compound, space group, case, theory, remark, result
rhodium metal, Fm-3m, "freestanding 0.66-nm-thick (111)-oriented thin film, 3 atomic layers, with 8 H atoms/nm² adsorbed in an ordered layer on the top face, 300 K, current along [1-21]", PBEsol on rescaled r2SCAN geometries, not checked against measurements; functionals differ widely on its moments, ballistic conductance per unit width for a Fermi level shift of -0.2 eV 17.0 G₀/nm; ballistic conductance per unit width for a Fermi level shift of -0.1 eV 16.4 G₀/nm; ballistic conductance per unit width for a Fermi level shift of +0.1 eV 15.6 G₀/nm; ballistic conductance per unit width for a Fermi level shift of +0.2 eV 15.9 G₀/nm
otherwise clean Ge(001)-2×1 under −1.5% in-plane strain, -, "reaction PH2* → PH* + H* (decomposition of an adsorbed fragment; the group's H moves to a surface Ge atom that is two bonds from its site, and its P atom bonds to a surface Ge atom that is two bonds from its site) at the two atoms of one dimer (Ge-PH2 and Ge-H), 2.48 nm² cell", r2SCAN+rVV10, "a state with two lone dangling bonds may have a lower, spin-polarized form", change in the calculated reaction energy on including ZPE -0.02 eV
(0001) slab in vacuum with 6 cation layers cleaved from bulk wurtzite GaN (space group P6_3mc), -, "2×2 cell, with 3 × (OH⁻ added on the positive face and H⁺ added on the negative face) per 35 Å² cell", r2SCAN+rVV10, not checked against measurements; sensitive to the arrangement of H; the k-mesh can miss a band edge, ionization potential of the positively poled surface 6.92 eV; ionization energy of the negative polar surface 4.22 eV; depth of the conduction band minimum below the vacuum level of the positive polar face 4.63 eV; electron affinity of the negative polar surface 1.93 eV; calculated band-gap energy (counting any surface states) 2.29 eV
non-crystalline Al2O3 with 7.2 surface OH groups per square nanometer, -, "reaction O-H* + Mo(NMe2)4 → O-Mo(NMe2)3* + HNMe2 (Mo(NMe2)4 = tetrakis(dimethylamido)molybdenum) at a full inhibitor layer of acetylacetone (enol) (bound by Hacac + OH* → C5H7O2* + H2O; 3.6 per nm²), 1.11 nm² cell, gas at 10 Pa", transition-state theory on r2SCAN+rVV10, "not checked against measurements; a surface atom is drawn up, over an unknown barrier; an unconfirmed saddle; one patch of a glass that a learned potential made; the slab has a lower form; with estimated vibrations", "Arrhenius activation energy Ea with the adsorbed state as initial state, T = 250 °C 3.09 eV; log10 of the prefactor of the reaction from the adsorbed state in s⁻¹ at 250 °C 9.4; log10 of the forward rate constant from the adsorbed state (s⁻¹) at 250 °C -20.4; log10 of the rate constant of the reverse reaction in s⁻¹ at 250 °C 2.4; log10 of the fraction of impinging molecules that react at 250 °C -34.0"
Al(CH3)2BrCl* → Al(CH3)BrCl* + CH3* on Al-terminated Al3Ti(110), -, -, harmonic transition-state theory on rev-vdW-DF2, this method missed its lab check on barriers, "log10 of the rate constant of the forward reaction in s⁻¹ at 200 °C 2.2; log10 of the rate constant of the forward reaction in s⁻¹ at 300 °C 3.8; log10 of the rate constant of the forward reaction in s⁻¹ at 400 °C 5.0; log10 of the site-normalized backward rate constant in s⁻¹ at unit coverages, 300 °C 0.3"
methyl-functionalized amorphous SiO2 (model of SiOCH) with 2.8 Si-CH3/nm² and 1.4 OH/nm², -, "RuO4 adsorbed on a full inhibitor layer of (dimethylamino)dimethyl(octyl)silane (bound by SiMe2(nOct)(NMe2) + H* → SiC10H23* + C2H7N; 0.7 per nm²), 1.45 nm² cell", transition-state theory on optB88-vdW//r2SCAN+rVV10, not checked against measurements; one patch of a glass that a learned potential made; the slab may have a lower form; with estimated vibrations, activation energy for molecular desorption from the Arrhenius equation at 250 °C 0.40 eV; log10 of the first-order rate constant for molecular desorption in s⁻¹ at 150 °C 10.6; log10 of the first-order rate constant for molecular desorption in s⁻¹ at 250 °C 11.6; log10 of the first-order rate constant for molecular desorption in s⁻¹ at 350 °C 12.2
host Al-O bond close to the interface of an amorphous Al2O3 film on amorphous In3GaZn2O8, -, "2.8 Å into the amorphous Al2O3 from interface 2, total charge 0, reaction: among the atoms of Al-O + HF, a step that breaks O-Al, Al-O, Al-O and O-H and forms Al-O, Al-O and O-H", DFT-r2SCAN, "one path at one site in one model; a more direct path may be much lower; an end point may not be fully relaxed; more than one step, with one saddle converged; not checked against measurements", apparent activation energy relative to the separated neutral site and gas-phase HF 0.33 eV
amorphous In-Ga-Zn oxide (In:Ga:Zn = 2:1:1), -, "O atom (bonded to 2 In, 1 Ga and 1 Zn at 2.04 to 2.11 Å), defect-free, quenched sample 3", LAK on r2SCAN geometries, such values missed their lab check; a learned potential made the glass, ¹⁷O NMR quadrupolar coupling parameter C_Q 2.97 MHz
gaseous HfCl3(OEt), -, name: trichloro(ethoxo)hafnium, ωB97X-D3(BJ), -, distance from central Hf to ligand Cl 2.341 Å; Hf–O separation 1.872 Å; θ_min(Cl–Hf–Cl) 110 deg; largest Cl–Hf–Cl bond angle 111 deg; min ∠Cl-Hf-O 108 deg; ∠(Cl–Hf–O)_max 109 deg
amorphous oxide with a metal composition of In:Ga:Zn = 1:3:6, -, "O atom (bonded to 1 In and 3 Zn at 1.99 to 2.22 Å), defect-free, quenched sample 2", r2SCAN with semicore states, such values missed their lab check; a learned potential made the glass, ¹⁷O NMR quadrupolar coupling parameter C_Q 3.28 MHz
the gas-phase dissociative ionization e⁻ + TiClBr3 → TiBr3⁺ + Cl + 2 e⁻, -, -, ωB97M-V//ωB97X-D3(BJ), not checked against measurements, thermochemical threshold at 0 K 12.54 eV
OH⁻-mediated Si–O bond scission in [SiF3–OB(OH)3]⁻ (borosilicate glass cluster model) in water, -, "3 further explicit waters, etchant at 1 mol/L, associative path", PBE0-D3(BJ)/SMD//B3LYP-D4, this method missed its lab check; continuum solvation is poor at so high a charge, "largest free energy barrier at 25 °C measured from the reactants or any preceding minimum 60.8 kJ mol⁻¹; log10 k (Eyring, per bond, k in s⁻¹, 25 °C, 1 M etchant) 2.1"
reaction Pt(MeCp)* + H* → Pt* + MeCpH* on Si-terminated PtSi(011) (axes b < a < c), -, MeCpH: 1-methylcyclopentadiene, RPBE//rev-vdW-DF2, this method puts whole depositions too far uphill, ΔEr (each adsorbed species calculated separately) 0.26 eV
aqueous [NbO(O2)(OH)(H2O)3], -, "pentagonal bipyramidal, singlet, ligand bound by 2 O; ligand, in any protonation state: peroxide", B3LYP-D4/C-PCM with 12 explicit outer waters, -, mean coordination bond length ⟨Nb–O_lig⟩ 2.018 Å; mean bond length ⟨Nb–O_oxo⟩ 1.761 Å; average Nb–OH bond length 2.015 Å; mean bond length ⟨Nb–Ow⟩ 2.248 Å; count of donated hydrogen bonds to outer-sphere water 6; number of hydrogen bonds donated to the solute by outer-shell water molecules 6
ScSi, Cmcm, stoichiometric crystal, RPBE + transition-state theory with r2SCAN vibrations, the same calculation in r2SCAN missed its lab check on diffusion in compounds; a lower path may exist, "local Arrhenius slope at 300 °C, as an activation energy, of the net-transport (not tracer) diffusivity of Sc in the a direction 4.03 eV; log10 of the mass-transport (non-tracer) diffusion coefficient of Sc along the a axis in cm²/s at 100 °C -54.7; log10 of the mass-transport (non-tracer) diffusion coefficient of Sc along the a axis in cm²/s at 300 °C -35.7; log10 of the mass-transport (non-tracer) diffusion coefficient of Sc along the a axis in cm²/s at 400 °C -30.4"
Al2O3/4H-SiC(0001) interface, -, C atom (bonded to 3 Si at 1.87 to 1.90 Å and 1 Al at 1.99 Å; 3.0 Å from the defect's centre; 0.8 Å into the 4H-SiC from the interface at the C face (000-1) of 4H-SiC) at a C dangling bond (backed by three Si) (charge 0; spin moment 1 μB; 1.1 Å into the 4H-SiC from the interface at the C face (000-1) of 4H-SiC) in a stack, r2SCAN ΔSCF on HSE06 geometries, atoms' shifts narrowly missed their lab check; one small model of the interface; the mean of any spin-split line, C 1s XPS chemical shift from the mean binding energy in the defect-free 4H-SiC interior 0.08 eV
Ru on Ta's site in amorphous Ta4N5, -, mean over sites, DFT-r2SCAN, not checked against measurements; a learned potential made the glass, "formation energy of the substitutional atom, bulk Ru and Ta references 2.09 eV"
tetragonal diplatinum silicide, -, -, r2SCAN + Boltzmann transport, this method missed its lab check, electron-phonon resistivity at 373 K along [100] 5.97 μΩ·cm; ρph along the c axis at 373 K 4.37 μΩ·cm; direction-averaged phonon-limited resistivity at 373 K 5.32 μΩ·cm
Mo, Im-3m, "Ru on Mo's site next to a vacancy of Mo, in the lowest form on its migration path", RPBE, a rival form or path lies close; the same calculation in PBEsol missed its lab check, lowest principal value of the force dipole tensor (positive when it dilates the crystal) -12.1 eV; second-largest principal component of the elastic dipole tensor (positive if the defect expands the lattice) -11.5 eV; largest principal value of the elastic dipole tensor (positive for lattice expansion) -11.5 eV
H2S on a fluorinated monoclinic HfO2(001) slab with 7.6 F in bridging sites per nm², -, "coverage 0.95 per nm², intact", HSE06-D3//r2SCAN+rVV10, "not checked against measurements; one of several forms of this termination; the surface is metastable, as it has a lower form", ΔE_ads (negative means binding) -0.95 eV
Si in place of one W atom 3.1 Å below the W(100) surface, -, -, rev-vdW-DF2, this method missed its lab check on pure metals, E_f(Si_W) with respect to solid Si and W 0.39 eV; energy of segregation from the corresponding site 4.6 Å deep to this site (negative if favorable) -0.49 eV
polar orthorhombic (Pca21) Hf0.5Zr0.5O2 with Al on 12.5% of the cation sites and Ta on 12.5% of the cation sites, -, "stress-free, one quasi-random Hf12Zr12Al4Ta4O64 cell, single domain, axis 1 the long one and 3 along the polarization as counted from fluorite", r2SCAN+rVV10, not checked against measurements; functionals disagree widely, "clamped-film piezoelectric coefficient d33,f along c -6.17 pm/V"
"bare WC(0001), ending in W", -, "(dimethylamino)trimethylsilane adsorbed, 0.88 nm² cell", rev-vdW-DF2//r2SCAN+rVV10, "not checked against measurements; a lower, reacted state exists", molecular adsorption energy (negative if bound) -1.14 eV
ruthenium aluminide, Pm-3m, "W diffusion by exchange with a vacancy, on Al's site, paired with a vacancy of Al", PBEsol on r2SCAN geometries, the same calculation in r2SCAN missed its lab check; the vacancy wasn't relaxed in its final electronic state, activation energy of diffusion at a fixed vacancy concentration 4.56 eV
transition state of the gas-phase reaction MoO2Br2 + SiH(OSiH3)3 → MoO2(Si(OSiH3)3)Br + HBr, -, singlet path; second reactant: a molecular model of a hydride; surface modeled: silica, ωB97X-D3(BJ), "another of the model's groups binds in the highest saddle, which may lie too low", "imaginary frequency magnitude 327 1/cm; Mo–H bond length for the shorter additional bond between the two reactants 2.03 Å; Mayer BO (Mo-H, shorter additional reactant–reactant bond) 0.19; length of the longer additional bond between the reactants (Mo-H) 2.39 Å; Mo–H Mayer bond order (longer extra bond linking the reactants) 0.15; Hirshfeld charge of the first reactant fragment -0.10 e"
bare Ru(0001), -, "reaction Hf(NMe2)4 → C8H23HfN4* + H* (by C-H scission; Hf(NMe2)4 = tetrakis(dimethylamido)hafnium) at a full inhibitor layer of butylamine (bound by BuNH2 → C4H10N* + ½ H2; 2.5 per nm²), less one molecule per cell,, 1.57 nm² cell, gas at 10 Pa", transition-state theory on r2SCAN+rVV10, not checked against measurements; with estimated vibrations, "Arrhenius activation energy Ea with the adsorbed state as initial state, T = 250 °C 0.38 eV; log10 of the prefactor of the reaction from the adsorbed state in s⁻¹ at 250 °C 13.1; log10 of the forward rate constant from the adsorbed state (s⁻¹) at 250 °C 9.4; log10 of the rate constant of the reverse reaction in s⁻¹ at 250 °C 3.1; log10 of the fraction of impinging molecules that react at 250 °C 0.0"
the reaction CC(O)O* → CO2* + C* on Cu(111), -, -, optB88-vdW//rev-vdW-DF2, the same calculation in rev-vdW-DF2 missed its lab check, activation barrier relative to the adsorbed reactant 0.75 eV
c-indium(III) oxide, -, "Mn on the In site (MnIn), in its lowest form at each charge", DFT-HSE06, not checked against measurements, "relaxation volume in charge state +1 with the Fermi level at the valence band maximum -10.7 Å³; trace of the relaxation volume tensor for q = +1, EF at the CBM -4.7 Å³"
gas-phase reaction AlH2(MeCp) → AlH3 + cyclo[C(CH2)CHCHCHCH], -, -, ωB97M(2)//PBE0-D3(BJ), "the same calculation in ωB97M-V missed its lab check on main-group barriers; the saddle lies below the separated products; a bond opens before this saddle, over an unknown barrier", "one-step enthalpy of activation, 298 K 197.2 kJ mol⁻¹"
SiCl4 + SiH(CH3)3 → SiHCl3 + SiCl(CH3)3 (gas-phase ligand exchange), -, -, ωB97M-V//ωB97X-D3(BJ), -, ratio of the Eckart tunneling-corrected to the uncorrected rate constant for the highest TS at 100 °C 1; ratio of the Eckart tunneling-corrected to the uncorrected rate constant for the highest TS at 200 °C 1; ratio of the Eckart tunneling-corrected to the uncorrected rate constant for the highest TS at 300 °C 1; ratio of the Eckart tunneling-corrected to the uncorrected rate constant for the highest TS at 400 °C 1
dissociation of Fe(CO)3(OH2)⁺ into Fe(CO)3⁺ and H2O in the gas phase, -, -, ωB97M-V//ωB97X-D3(BJ), not checked against measurements; a ground state's spin is unsure, energy change on dissociation at 0 K 1.30 eV
the gas-phase dissociative electron attachment e⁻ + CHBrI2 → CHI2⁻ + Br, -, -, PBE0-D3(BJ)//ωB97X-D3(BJ), not checked against measurements, thermochemical threshold at 0 K 0.66 eV